DFT results

| Formula | Space group | System | Theory | Result |
|---|---|---|---|---|
| BaLaV2O5 | P4/mmm | - | vdW-DF2 | DOS within ~0.2 eV of EF 0.771 states/eV per atom; spin polarisation near the Fermi level 75.86 %; largest local spin magnetic moment μ_spin 1.769 Bohr magnetons |
| VWS₄ | Amm2 | keeping the NbWS₄ lattice | r2SCAN+SOC | DOS within ~0.2 eV of EF 0.232 states/eV per atom; largest local spin magnetic moment μ_spin 1.046 Bohr magnetons; magnitude of the largest atomic orbital magnetic moment 0.006 Bohr magnetons |
| NiPd₅ | Cmmm | - | GGA-PBEsol | DOS within ~0.2 eV of EF 1.768 states/eV per atom; spin polarisation near the Fermi level -46.60 %; isotropic shear modulus μ (Hill approximation) 65.54 GPa; Hill-averaged Young's modulus 177.6 GPa; largest local spin magnetic moment μ_spin 0.913 Bohr magnetons; isotropic Poisson ratio (VRH) 0.355 |
| ZrNbAlC | P-6m2 | - | GGA-PBEsol | DOS within ~0.2 eV of EF 0.382 states/eV per atom; isotropic shear modulus μ (Hill approximation) 104.0 GPa; Hill-averaged Young's modulus 256.4 GPa; total energy with respect to the P63mc structure 5.29 meV atom⁻¹; isotropic Poisson ratio (VRH) 0.233; polycrystalline longitudinal sound velocity 7.066 km/s |
| Ga3P2Bi | P3m1 | on the lattice of Ga3P2Sb | LAK | DOS within ~0.2 eV of EF 0.064 states/eV per atom |
| AgSc4Zr | P4/mmm | - | GGA-PBEsol | DOS within ~0.2 eV of EF 1.470 states/eV per atom; isotropic shear modulus μ (Hill approximation) 32.18 GPa; Hill-averaged Young's modulus 83.38 GPa; elastic stiffness coefficient c11 111.6 GPa; elastic stiffness coefficient c12 28.75 GPa; elastic stiffness coefficient c13 58.90 GPa |
| TiPt₂Cu | I4/mmm | - | vdW-DF3-opt2 | DOS within ~0.2 eV of EF 0.439 states/eV per atom; average band velocity magnitude at EF 4.852 10⁵ m/s |
| Hf₃BN₂ | Immm | (001) plane strained biaxially by -2.25% | DFT-LDA | DOS within ~0.2 eV of EF 0.255 states/eV per atom; strain energy per atom 22.03 meV atom⁻¹; direction-averaged in-plane stress σip (positive for tension) -13.57 GPa |
| La₂Ni₂Sn | Immm | keeping the La₂Pd₂Sn lattice | optB88-vdW | DOS within ~0.2 eV of EF 0.577 states/eV per atom |
| Ni₃In | Pm-3m | - | rVV10 | DOS within ~0.2 eV of EF 1.024 states/eV per atom; average band velocity magnitude at EF 2.287 10⁵ m/s; spin polarisation near the Fermi level -51.36 %; largest local spin magnetic moment μ_spin 0.256 Bohr magnetons |
| Ti₂CoIr₂CuGa₂ | P-4m2 | - | MGGAC | DOS within ~0.2 eV of EF 0.546 states/eV per atom; spin polarisation near the Fermi level 33.46 %; largest local spin magnetic moment μ_spin 1.541 Bohr magnetons |
| Mo₂NbSb | P4₂/mmc | - | GGA-PBEsol | DOS within ~0.2 eV of EF 0.540 states/eV per atom; isotropic shear modulus μ (Hill approximation) 107.3 GPa; Hill-averaged Young's modulus 277.2 GPa; elastic stiffness coefficient c11 412.0 GPa; elastic stiffness coefficient c12 133.5 GPa; elastic stiffness coefficient c13 134.1 GPa |